First-principles data

r²SCAN+rVV10 gives tetragonal (P42/nmc) ZrO2 with Sc on 12.5% of the cation sites and compensating vacancies on 3.12% of the O sites (clamped to the polar phase's (001) plane at -2% biaxial strain, in its own lowest orientation, one quasi-random Zr28Sc4O62 cell) a mean Z* of Sc of 3.97 e, a mean Z* of Zr of 5.40 e and a mean Z* of O of -2.70 e.